Computed values

Task: estimate the LDA result for CsLaTe2 [R-3m, #166].
Answer: calculated band gap 1.5 eV

Q: What does evGW@r2SCAN give for Ca2ScTaO6 [Fm-3m, #225]?
A: The calculated band gap is 6.1 eV.

Task: estimate the HSE12 result for HfSnSe4 [P-3m1, #164] (2 + 2 superlattice).
Answer: calculated band gap 1.4 eV

Q: What does B1WC give for ordered MgSe0.5Te0.5 [P3m1, #156] (-1.5% biaxial strain in the (0001) plane)?
A: The calculated band gap is 2.6 eV.

Task: estimate the HSE06 result for ZnTe (zinc telluride) (at 2 GPa).
Answer: calculated band gap 2.4 eV
As measured, ZnTe (cubic, F-43m) at ambient pressure has a band gap of 2.25 eV (300 K).

Task: estimate the HSE06 result for Zr2N2Te [P6_3/mmc, #194] (at 10 GPa).
Answer: calculated band gap 0.0 eV

Task: estimate the r2SCAN result for Ba2MnZn2As2O2 [I4/mmm] (-1% biaxial strain in the (001) plane).
Answer: calculated band gap 0.0 eV

Q: What does PBEsol+D3(BJ)+SOC give for Cs2Ca2SbAs [P4mm]?
A: The calculated band gap is 1.3 eV.

Task: estimate the HSE06 result for ordered Ti0.75Zr0.25 [Cmmm, #65].
Answer: calculated band gap 0.0 eV
Experiment gives Ti0.75Zr0.25 (alloy, α (hcp), P63/mmc) a band gap of 0 eV (a metal, no gap).

Q: What does BEEF-vdW give for SeS2 [C2] (+1.5% uniaxial strain along [010]) (remark: doubtful: it relaxed to a cell whose proportions differ from the given one's by over 8%)?
A: The calculated band gap is 2.1 eV.

Task: estimate the PBE0+SOC result for Cd5SSe3Te [R3m, #160].
Answer: calculated band gap 1.1 eV

Task: estimate the HSE06 result for Hg5Zn2Se7 [I-4m2, #119].
Answer: calculated band gap 0.4 eV